formula, symmetry, system, expt., theory, remark, highest phonon wavenumber at q = 0 (without LO–TO splitting) [cm^-1]
AuZn3, #187, -, -, WC, without LO-TO splitting, 201
MgS2Sr, #166, -, -, PBE, without LO-TO splitting, 271
CoAuSn8, C222, -, -, MACE-MPA-0 (machine-learned potential), without LO-TO splitting, 178
Mo2Si6W, #21, -2% uniaxial strain along [100], -, PET-MAD-S 1.6 (machine-learned potential), without LO-TO splitting, 418
YSb5O12, R-3m, -, -, MACE-MPA-0 (machine-learned potential), without LO-TO splitting, 759
CuIn2AsS2, I-4m2, -, -, PBE+D3(BJ), "doubtful: differences from other cells or methods may come from unequal k-meshes, smearings or other settings; without LO-TO splitting", 304
Cu2GaS4Y, #82, -, -, LDA, without LO-TO splitting, 356
GaS, P63mc, -, "GaS (β, P63/mmc): highest zone-centre phonon = 359.9 cm⁻¹ (298 K, A1g mode, Raman)", PBE+D3(BJ), without LO-TO splitting, 358